Computed values

With transition-state theory on rev-vdW-DF2//r²SCAN+rVV10, we obtain for the reaction [C5H7O2]* + Hf(NMe2)4 → NMe2* + [C5H7O2]Hf(NMe2)3* (Hf(NMe2)4 = tetrakis(dimethylamido)hafnium) at a full inhibitor layer of acetylacetone (enol) (bound by Hacac → C5H7O2* + ½ H2; 2.7 per nm²) on bare W(110) (1.48 nm² cell, gas at 10 Pa) (remark: not checked against measurements; from a constrained structure, not a true saddle; the final products' energy is unknown; with estimated vibrations) a log10 of the net rate per site in s⁻¹, ignoring competing reactions (150 °C) of -36.9, a log10 of the net rate per site in s⁻¹, ignoring competing reactions (250 °C) of -31.2 and a log10 of the net rate per site in s⁻¹, ignoring competing reactions (350 °C) of -27.2. Calculations on the reaction Hf(OiPr)4 → C12H27HfO4* + H* (by C-H scission; Hf(OiPr)4 = tetraisopropoxohafnium) on clean Ru(0001) (at a gas pressure of 10 Pa, in a 1.57 nm² simulation cell) with transition-state theory on rev-vdW-DF2//r²SCAN+rVV10 (remark: this method missed its lab check on sticking probabilities; assumes that the H is carried off; with estimated vibrations) yield a log10 of the net rate per site in s⁻¹, ignoring competing reactions (150 °C) of 4.1, a log10 of the net rate per site in s⁻¹, ignoring competing reactions (250 °C) of 4.1, a log10 of the net rate per site in s⁻¹, ignoring competing reactions (350 °C) of 4.0 and a log10 of the net rate per site in s⁻¹, ignoring competing reactions (450 °C) of 4.0. Calculations on the reaction O-H* + Ru(EtCp)2 → O-Ru(EtCp)* + EtCpH (Ru(EtCp)2 = bis(ethylcyclopentadienyl)ruthenium) at a full inhibitor layer of acetylacetone (enol) (bound by Hacac + OH* → C5H7O2* + H2O; 3.1 per nm²), less one molecule per cell, on a-Ta₂O₅ with a surface OH coverage of 4.7 per nm² (at a gas pressure of 10 Pa, in a 1.27 nm² simulation cell) with transition-state theory on rev-vdW-DF2//r²SCAN+rVV10 (remark: not checked against measurements; a lower path may exist; one patch of a glass that a learned potential made; the slab has a lower form; with estimated vibrations) yield a log10 of the net rate per site in s⁻¹, ignoring competing reactions (150 °C) of -20.5, a log10 of the net rate per site in s⁻¹, ignoring competing reactions (250 °C) of -17.1 and a log10 of the net rate per site in s⁻¹, ignoring competing reactions (350 °C) of -14.7. Calculations on the reaction O-H* + SiMe3(NEt2) → O-SiMe3* + HNEt2 (SiMe3(NEt2) = (diethylamino)trimethylsilane) on a-Al₂O₃ with a surface OH coverage of 7.2 per nm² (at a gas pressure of 10 Pa, in a 1.11 nm² simulation cell) with transition-state theory on r²SCAN+rVV10 (remark: this method missed its lab check on sticking probabilities; one patch of a glass that a learned potential made; the slab has a lower form) yield a log10 of the net rate per site in s⁻¹, ignoring competing reactions (150 °C) of -3.0, a log10 of the net rate per site in s⁻¹, ignoring competing reactions (250 °C) of -3.2, a log10 of the net rate per site in s⁻¹, ignoring competing reactions (350 °C) of -3.2 and a log10 of the net rate per site in s⁻¹, ignoring competing reactions (450 °C) of -3.3. Calculations on the reaction C6H4N3* + H2O → benzotriazole + OH* at a full inhibitor layer of benzotriazole (bound by benzotriazole + NH2* → C6H4N3* + NH3; 3.4 per nm²) on amorphous Si₃N₄ surface with 4.3 NH₂ nm⁻² and 4.3 NH nm⁻² (at a gas pressure of 10 Pa, in a 1.16 nm² simulation cell) with transition-state theory on r²SCAN+rVV10 (remark: this method missed its lab check on layers' densities and losses; its edge-sharing tetrahedra may be unusually reactive; one patch of a glass that a learned potential made; the loss may only thin the layer; the saddle covers only part of the step; the slab has a lower form; the top comes before the co-reactant splits) yield a log10 of the net rate per site in s⁻¹, ignoring competing reactions (150 °C) of -14.1, a log10 of the net rate per site in s⁻¹, ignoring competing reactions (250 °C) of -11.5, a log10 of the net rate per site in s⁻¹, ignoring competing reactions (350 °C) of -9.6 and a log10 of the net rate per site in s⁻¹, ignoring competing reactions (450 °C) of -8.3. With transition-state theory on HSE06-D3(BJ)//r²SCAN+rVV10, we obtain for the reaction MoCp2H2 → MoH(C5H5)2* + H* (MoCp2H2 = bis(cyclopentadienyl)dihydridomolybdenum) on a-TiO₂ with a surface OH coverage of 4.1 per nm² (at a gas pressure of 10 Pa, in a 1.46 nm² simulation cell) (remark: r2SCAN+rVV10 missed its lab check on sticking probabilities; one patch of a glass that a learned potential made; the product can fall back, so it assumes a further step that takes 1 s; with estimated vibrations) a log10 of the net rate per site in s⁻¹, ignoring competing reactions (150 °C) of -16.1, a log10 of the net rate per site in s⁻¹, ignoring competing reactions (250 °C) of -13.0, a log10 of the net rate per site in s⁻¹, ignoring competing reactions (350 °C) of -12.0 and a log10 of the net rate per site in s⁻¹, ignoring competing reactions (450 °C) of -12.0. Calculations on the reaction [C2H3O2]* + HfI4 → I* + [C2H3O2]HfI3 at a full inhibitor layer of acetic acid (bound by AcOH + OH* → C2H3O2* + H2O; 3.4 per nm²), less one molecule per cell, on amorphous SiO2 with 4.1 OH per nm² (1.45 nm² cell, gas at 10 Pa) with transition-state theory on optB88-vdW//r²SCAN+rVV10 (remark: not checked against measurements; one patch of a glass that a learned potential made; the slab has a lower form; with estimated vibrations) yield a log10 of the net rate per site in s⁻¹, ignoring competing reactions (150 °C) of -6.9, a log10 of the net rate per site in s⁻¹, ignoring competing reactions (250 °C) of -3.8 and a log10 of the net rate per site in s⁻¹, ignoring competing reactions (350 °C) of -3.3. With transition-state theory on optB88-vdW//r²SCAN+rVV10, we obtain for the reaction Hf(NMe2)4 → Hf(NMe2)3* + NMe2* (Hf(NMe2)4 = tetrakis(dimethylamido)hafnium) on a-HfO₂ with a surface OH coverage of 6.7 per nm² (at a gas pressure of 10 Pa, in a 1.19 nm² simulation cell) (remark: r2SCAN+rVV10 missed its lab check on sticking probabilities; crowded by its periodic images; includes a rearrangement of the surface; one patch of a glass that a learned potential made; the product can fall back, so it assumes a further step that takes 1 s; with estimated vibrations) a log10 of the net rate per site in s⁻¹, ignoring competing reactions (150 °C) of -12.7, a log10 of the net rate per site in s⁻¹, ignoring competing reactions (250 °C) of -11.3, a log10 of the net rate per site in s⁻¹, ignoring competing reactions (350 °C) of -12.7 and a log10 of the net rate per site in s⁻¹, ignoring competing reactions (450 °C) of -13.8. Calculations on the reaction O-[C6H11]* + HfCl4 → O-HfCl3* + [C6H11]Cl at a full inhibitor layer of 3-hexyne (bound by hexyne + H* → C6H11*; 2.7 per nm²), less one molecule per cell, on a-MoO₃ with 4.1 OH/nm² (Mo native oxide model) (at a gas pressure of 10 Pa, in a 1.46 nm² simulation cell) with transition-state theory on rev-vdW-DF2//r²SCAN+rVV10 (remark: not checked against measurements; a structure isn't fully relaxed; from a constrained structure, not a true saddle; one patch of a glass that a learned potential made; with estimated vibrations) yield a log10 of the net rate per site in s⁻¹, ignoring competing reactions (150 °C) of -13.9, a log10 of the net rate per site in s⁻¹, ignoring competing reactions (250 °C) of -11.4 and a log10 of the net rate per site in s⁻¹, ignoring competing reactions (350 °C) of -9.7. With transition-state theory on optB88-vdW//r²SCAN+rVV10, we obtain for the reaction [C4H9O3P]* + Ru(tmm)(CO)3 → [C4H9O3P]Ru(tmm)(CO)2* + CO (Ru(tmm)(CO)3 = tricarbonyl(trimethylenemethane)ruthenium) at a full inhibitor layer of butylphosphonic acid (bound by BuPO3H2 → PC4H10O3* + H*; 3.8 per nm²) on clean C54-TiSi₂(001) (at a gas pressure of 10 Pa, in a 1.57 nm² simulation cell) (remark: not checked against measurements; the slab has a lower form; with estimated vibrations) a log10 of the net rate per site in s⁻¹, ignoring competing reactions (150 °C) of -16.7, a log10 of the net rate per site in s⁻¹, ignoring competing reactions (250 °C) of -14.0 and a log10 of the net rate per site in s⁻¹, ignoring competing reactions (350 °C) of -12.0. With transition-state theory on optB88-vdW//r²SCAN+rVV10, we obtain for the reaction OH* + EtOH → OEt* + H2O (EtOH = ethanol) on Cu2O(100) with 5.6 bridging OH per nm² (a model of copper's native oxide) (1.43 nm² cell, gas at 10 Pa) (remark: r2SCAN+rVV10 missed its lab check on sticking probabilities; a lower path may exist) a log10 of the net rate per site in s⁻¹, ignoring competing reactions (150 °C) of -0.5, a log10 of the net rate per site in s⁻¹, ignoring competing reactions (250 °C) of -0.5, a log10 of the net rate per site in s⁻¹, ignoring competing reactions (350 °C) of -0.4 and a log10 of the net rate per site in s⁻¹, ignoring competing reactions (450 °C) of -0.3. With transition-state theory on r²SCAN+rVV10, we obtain for the reaction [C5H13O2Si]* + Mo(NtBu)2(NMe2)2 → NMe2* + [C5H13O2Si]Mo(NtBu)2(NMe2)* (Mo(NtBu)2(NMe2)2 = bis(tert-butylimido)bis(dimethylamido)molybdenum) at a full inhibitor layer of trimethoxy(propyl)silane (bound by Si(nPr)(OMe)3 → SiC5H13O2* + CH2O* + ½ H2; 2.0 per nm²) on clean Mo(110) (at a gas pressure of 10 Pa, in a 1.54 nm² simulation cell) (remark: not checked against measurements; from a constrained structure, not a true saddle; the product can fall back, so it assumes a further step that takes 1 s; with estimated vibrations) a log10 of the net rate per site in s⁻¹, ignoring competing reactions (150 °C) of -34.7, a log10 of the net rate per site in s⁻¹, ignoring competing reactions (250 °C) of -31.8 and a log10 of the net rate per site in s⁻¹, ignoring competing reactions (350 °C) of -29.8. With transition-state theory on optB88-vdW//r²SCAN+rVV10, we obtain for the reaction MoCl5 → MoCl4* + Cl* at a full inhibitor layer of 3-hexyne (bound by hexyne → C6H9* + ½ H2; 2.7 per nm²) on clean Cu(111) (at a gas pressure of 10 Pa, in a 1.48 nm² simulation cell) (remark: not checked against measurements; from a constrained structure, not a true saddle; the inhibitors move aside, over an unknown barrier; the product can fall back, so it assumes a further step that takes 1 s; with estimated vibrations) a log10 of the net rate per site in s⁻¹, ignoring competing reactions (250 °C) of 2.4, a log10 of the net rate per site in s⁻¹, ignoring competing reactions (400 °C) of 1.3 and a log10 of the net rate per site in s⁻¹, ignoring competing reactions (550 °C) of -1.3. Calculations on the reaction HfCl4 → HfCl4 (which only trades Cl with the surface, and is left with no bond to it) on Si(100)-(2×1), with one Cl on each dimer atom (1.18 nm² cell, gas at 10 Pa) with transition-state theory on r²SCAN+rVV10 (remark: this method missed its lab check on sticking probabilities; a product has no bond to the surface, and might desorb; the product can fall back, so it assumes a further step that takes 1 s) yield a log10 of the net rate per site in s⁻¹, ignoring competing reactions (150 °C) of -9.4, a log10 of the net rate per site in s⁻¹, ignoring competing reactions (250 °C) of -9.9, a log10 of the net rate per site in s⁻¹, ignoring competing reactions (350 °C) of -10.3 and a log10 of the net rate per site in s⁻¹, ignoring competing reactions (450 °C) of -10.5. Calculations on the reaction Mo(MeCp)(CO)2(NO) → Mo(MeCp)(CO)(NO)* + CO* (Mo(MeCp)(CO)2(NO) = dicarbonyl(methylcyclopentadienyl)(nitrosyl)molybdenum) on bare TiN(100) (1.16 nm² cell, gas at 10 Pa) with transition-state theory on optB88-vdW//r²SCAN+rVV10 (remark: r2SCAN+rVV10 missed its lab check on sticking probabilities; the product can fall back, so it assumes a further step that takes 1 s; with estimated vibrations) yield a log10 of the net rate per site in s⁻¹, ignoring competing reactions (150 °C) of -8.6, a log10 of the net rate per site in s⁻¹, ignoring competing reactions (250 °C) of -6.9, a log10 of the net rate per site in s⁻¹, ignoring competing reactions (350 °C) of -5.7 and a log10 of the net rate per site in s⁻¹, ignoring competing reactions (450 °C) of -4.9.